First-principles data

LaYPd₆ [P4/mmm, tetragonal], Y(Pd) (q = 0) (next to 8 Pd and 4 Y), cell size N_atoms = 32; r2SCAN meta-GGA; average nearest-neighbor outward relaxation at the defect site 0.070 angstrom; largest host-atom relaxation distance 0.214 angstrom
PtNi₂ [C2/m, monoclinic]; DFT (PBEsol); computed E_g 0.00 eV
Ca₂PdCuAl₄ [Amm2, orthorhombic], v(Al) (q = 0) (12-fold site), 32 atoms per supercell, pure elements as reference; rev-vdW-DF2 (remark: doubtful: it includes the strain energy of another functional's geometry); E_form 1.82 eV
NiTa₂O₆ [P4₂/mnm, tetragonal], (001) facet, slab thickness = 18.0 Å; r2SCAN meta-GGA; EA 5.23 eV
CaZrO₃, slab model of the (010) surface, ≈10-Å-thick layer with the outermost Ca substituted by Sr, indices in the ordered crystal's lattice basis; HISS; EA 0.88 eV
ScGeBiTe₄ [R3m, rhombohedral], 2D sheet, 1-layer-thick film; MGGAC (remark: doubtful); EA 5.16 eV
CeNiAl3Si [Cm]; OFR2 (remark: doubtful: it includes the strain energy of another functional's geometry); formation enthalpy -0.53 eV/atom
KGeH₃ [P2₁/m, monoclinic], In(Ge), 1 out of 6; DFT-LDA; computed occupied-unoccupied gap 0.131 eV
Pt₂S₃Se, P(S) (site 3 of 3) in a sheet, 1 out of 18; DFT (PBEsol) (remark: doubtful); vacuum work function 5.73 eV
LuCu₂O₄ [I4₁/a, tetragonal], v(Lu) (q = 0), 28 atoms per supercell, pure elements as reference; DFT (PBEsol) (remark: doubtful); E_form 10.47 eV
MgPdAu₆ [Fmmm, orthorhombic]; PET-OMAD-S (machine-learned potential); volume 16.5 Å³ per atom
PbGe4O9 [C2]; DD-RSH-CAM; computed width of the largest electronic gap close to E_F 6.473 eV; computed occupied-unoccupied gap 6.473 eV
Y₈CN₃ [R3̄m, rhombohedral], Ta(Y) (next to 3 N), 1 out of 32; r2SCAN+SOC; average DOS within approximately ±0.4 eV of the Fermi level 0.685 states/eV per atom
Zn₃Se₂Te [I4̄m2, tetragonal], As(Se), 1 out of 10; r2SCAN meta-GGA; lattice parameter along the a axis 4.119 angstrom; length of lattice vector c 17.36 angstrom; average distance from the impurity site to the 4 nearest atoms 2.402 angstrom; atomic volume change ΔΩ/Ω_0 -0.243 %
Ti₂Nb₂CN₃ [P4/mmm, tetragonal], (110) facet, slab thickness = 8.6 Å; DFT (PBEsol); vacuum work function 3.17 eV
Fe₃O₄ [Amm2, orthorhombic], Zr(Fe) (site 1 of 2), 1 out of 18; HSE06 hybrid DFT (remark: doubtful: it includes the strain energy of another functional's geometry); substitution energy E_sub -6.25 eV
YAgSe₂ [P3̄m1, trigonal]; r2SCAN meta-GGA; electron effective mass m* 0.63 m₀
Co₃Si [Pm3̄m, cubic], (111) facet, slab thickness = 11.9 Å; PBEsol+DMFT; computed E_g 0.00 eV [measured: bulk Co3Si (phase not stated): band gap 0 eV (metallic, no gap)]
NiV₂F₁₂ [P1̄, triclinic], 2D sheet, 1-layer-thick film; LDA+U; VBM depth below vacuum 9.24 eV
CdZn4Te5 [I-4], (100) surface, 4.9 Å film; DFT (PBEsol); surface energy per unit area 0.47 J m-2
Rb₆Te₅Se [P31m, trigonal]; HSE06 hybrid DFT; computed E_g 1.29 eV
HfNiGa [P6̄2m, hexagonal], Zn(Ga), 1 out of 9; optB88-vdW; average DOS within approximately ±0.4 eV of the Fermi level 0.445 states/eV per atom
Ti8Si [I4/mmm], (100) surface, 17.2 Å film; DFT (PBEsol); average DOS within approximately ±0.2 eV of the Fermi level 1.267 states/eV per atom
BiNbO₄ [P1̄, triclinic], S(O) (site 6 of 8), 1 out of 16; HSE06 hybrid DFT; lattice parameter along the a axis 5.623 angstrom; lattice parameter b 7.958 angstrom; length of lattice vector c 7.957 angstrom; average distance from the impurity site to the 2 nearest atoms 2.475 angstrom; atomic volume change ΔΩ/Ω_0 5.710 %
GdScGe [I4/mmm, tetragonal], (100) facet, slab thickness = 4.2 Å; r2SCAN meta-GGA (remark: doubtful); average DOS within approximately ±0.2 eV of the Fermi level 0.661 states/eV per atom; spin polarisation near the Fermi level 74.23 %
Co₂Ag₃Al₃ [Cm, monoclinic], (010) facet, slab thickness = 7.2 Å; DFT (PBEsol); average nearest-neighbor distance 2.479 angstrom; film thickness (nucleus to nucleus) 6.212 angstrom; shortest interatomic distance 2.287 angstrom
Fe2Co3 [R-3m], (0001) surface, 12.1 Å film; HSE06 hybrid DFT; average DOS within approximately ±0.2 eV of the Fermi level 0.234 states/eV per atom; spin polarisation near the Fermi level -15.48 %; maximum atom-resolved spin moment 3.205 μB
Ni₂Ge [P6₃/mmc, hexagonal], Pt(Ni) (14-fold site), 1 out of 24; MACE-MPA-0 (machine-learned potential); substitution energy E_sub -0.04 eV
Zr3Ti2C4N [Imm2]; optB86b-vdW; computed E_g 0.00 eV
Al6AsN5 [P31m]; HSE06 hybrid DFT (remark: doubtful: it includes the strain energy of another functional's geometry); mixing energy relative to AlN and AlAs in the P63mc structure 178.8 meV atom⁻¹
Mg₃Zn₅O₈ [Pm, monoclinic]; DFT-LDA (remark: doubtful: it includes the strain energy of another functional's geometry); mixing energy relative to ZnO and MgO in the R3m structure -7.975 meV atom⁻¹
SiSbSe3, neutral Se vacancy in a sheet, 30-atom cell; DFT-LDA (remark: doubtful); EA 4.50 eV